adsorbed copper cluster of 2 atoms on single-layer WS2, lowest total energy among the structures sampled, no cluster-surface reaction by HSE06+D3(BJ)//r²SCAN+rVV10 (remark: the same calculation in r2SCAN+rVV10 missed its lab check) -> binding energy per atom relative to isolated adatoms (positive = bound) 0.50 eV, E_(N−1) + E_1 − E_N (adsorbed clusters and isolated adatom) 1.00 eV, cluster binding energy per atom with respect to atoms in vacuum (> 0 if bound) 1.59 eV
5-atom Ag cluster adsorbed on Si(111) whose top Si atoms each carry one CH3, lowest total energy among the structures sampled, no cluster-surface reaction by rev-vdW-DF2 (remark: the same calculation in r2SCAN+rVV10 missed its lab check) -> binding energy per atom relative to isolated adatoms (positive = bound) 1.23 eV, E_(N−1) + E_1 − E_N (adsorbed clusters and isolated adatom) 1.55 eV, excess energy per atom relative to the bulk metal 1.38 eV, cluster binding energy per atom with respect to atoms in vacuum (> 0 if bound) 1.39 eV, dissociation energy into adsorbed 3-atom and 2-atom clusters 1.74 eV
a 5-atom Mo cluster on bare β-Si3N4(0001), lowest form found, unreacted with the surface by PBEsol (remark: the same calculation in r2SCAN+rVV10 missed its lab check; an atom lies within the surface; the surface is metastable, as it has a lower form) -> binding energy per atom relative to isolated adatoms (positive = bound) -0.04 eV, E_(N−1) + E_1 − E_N (adsorbed clusters and isolated adatom) -0.90 eV, excess energy per atom relative to the bulk metal 1.14 eV, cluster binding energy per atom with respect to atoms in vacuum (> 0 if bound) 5.98 eV, dissociation energy into adsorbed 3-atom and 2-atom clusters -1.79 eV
a 6-atom Sb cluster on Mo(110), lowest form found, unreacted with the surface by r²SCAN+rVV10 (remark: this method missed its lab check) -> binding energy per atom relative to isolated adatoms (positive = bound) -0.19 eV, cluster binding energy per atom with respect to atoms in vacuum (> 0 if bound) 4.67 eV, dissociation energy into adsorbed 4-atom and 2-atom clusters 0.02 eV, dissociation energy into adsorbed 3-atom and 3-atom clusters -0.19 eV
cobalt cluster (n = 5) on a bare RuO2(110) substrate, lowest total energy among the structures sampled, no cluster-surface reaction by RPBE (remark: the same calculation in r2SCAN+rVV10 missed its lab check; the slab's magnetism may be an artefact) -> binding energy per atom relative to isolated adatoms (positive = bound) 0.45 eV, E_(N−1) + E_1 − E_N (adsorbed clusters and isolated adatom) 0.76 eV, excess energy per atom relative to the bulk metal 0.94 eV, cluster binding energy per atom with respect to atoms in vacuum (> 0 if bound) 3.42 eV
Cu(111)-supported W3 cluster, lowest total energy among the structures sampled, no cluster-surface reaction by PBEsol (remark: the same calculation in r2SCAN+rVV10 missed its lab check) -> binding energy per atom relative to isolated adatoms (positive = bound) 2.68 eV, E_(N−1) + E_1 − E_N (adsorbed clusters and isolated adatom) 4.20 eV, excess energy per atom relative to the bulk metal 2.89 eV, cluster binding energy per atom with respect to atoms in vacuum (> 0 if bound) 6.25 eV
SiO2(101)-supported Rh_6 (α-cristobalite phase, 2.4 –OSiMe3 and 2.4 –OH per nm² of surface), lowest total energy among the structures sampled, no cluster-surface reaction by PBEsol (remark: the same calculation in r2SCAN+rVV10 missed its lab check; an atom lies within the surface; may include a change of the surface itself; includes the cost of raising sunken adatoms to the surface; rests on an intact structure that is metastable against reacting with the surface) -> binding energy per atom relative to isolated adatoms (positive = bound) 1.45 eV, E_(N−1) + E_1 − E_N (adsorbed clusters and isolated adatom) 1.98 eV
cluster of 6 In atoms on adsorbate-free tetragonal W2N(001) isostructural with β-Mo2N, lowest total energy among the structures sampled, no cluster-surface reaction by PBEsol (remark: the same calculation in r2SCAN+rVV10 missed its lab check; a larger cell may hold a lower, longer shape; the surface is metastable, as it has a lower form) -> binding energy per atom relative to isolated adatoms (positive = bound) -0.07 eV, E_(N−1) + E_1 − E_N (adsorbed clusters and isolated adatom) -0.37 eV, cluster binding energy per atom with respect to atoms in vacuum (> 0 if bound) 3.44 eV, dissociation energy into adsorbed 4-atom and 2-atom clusters -0.02 eV, dissociation energy into adsorbed 3-atom and 3-atom clusters -0.22 eV
adsorbed Rh cluster of 6 atoms on fluorinated alpha-Al2O3 (0001) having 15.3 F/nm² in bridging positions, lowest total energy among the structures sampled, no cluster-surface reaction by rev-vdW-DF2 (remark: the same calculation in r2SCAN+rVV10 missed its lab check; the program warned about an electronic state; its magnetic state differs between methods) -> binding energy per atom relative to isolated adatoms (positive = bound) 3.18 eV, E_(N−1) + E_1 − E_N (adsorbed clusters and isolated adatom) 4.00 eV, excess energy per atom relative to the bulk metal 2.80 eV, cluster binding energy per atom with respect to atoms in vacuum (> 0 if bound) 3.31 eV, dissociation energy into adsorbed 4-atom and 2-atom clusters 4.87 eV, dissociation energy into adsorbed 3-atom and 3-atom clusters 5.27 eV
5-atom Mo cluster on TiN(111), with a full layer of O in the places of the next N, and H on one O in three, lowest total energy among the structures sampled, no cluster-surface reaction by r²SCAN+rVV10 (remark: this method missed its lab check; rests on an intact structure that is metastable against reacting with the surface; an idealized termination) -> binding energy per atom relative to isolated adatoms (positive = bound) 1.86 eV, E_(N−1) + E_1 − E_N (adsorbed clusters and isolated adatom) 2.84 eV, excess energy per atom relative to the bulk metal 2.88 eV, cluster binding energy per atom with respect to atoms in vacuum (> 0 if bound) 3.11 eV, dissociation energy into adsorbed 3-atom and 2-atom clusters 3.47 eV
a 2-atom Ir cluster on bare NiSi(010), in the setting Pnma, whose b is the shortest axis, lowest form found, including any reaction with the surface by r²SCAN+rVV10 (remark: this method missed its lab check; may include a change of the surface itself; it reacts with the surface, and a lower structure may well be missing; the thin slab distorts; the surface is metastable, as it has a lower form) -> binding energy per atom relative to isolated adatoms (positive = bound) -0.07 eV, excess energy per atom relative to the bulk metal -0.61 eV, cluster binding energy per atom with respect to atoms in vacuum (> 0 if bound) 8.19 eV
4-atom ruthenium cluster supported on bare β-Mo2N(001), lowest total energy among the structures sampled, no cluster-surface reaction by r²SCAN+rVV10 (remark: this method missed its lab check; rests on an intact structure that is metastable against reacting with the surface; the slab's magnetism may be an artefact) -> binding energy per atom relative to isolated adatoms (positive = bound) 0.29 eV, E_(N−1) + E_1 − E_N (adsorbed clusters and isolated adatom) 0.71 eV, excess energy per atom relative to the bulk metal 1.33 eV, cluster binding energy per atom with respect to atoms in vacuum (> 0 if bound) 5.34 eV, dissociation energy into adsorbed 2-atom and 2-atom clusters 1.46 eV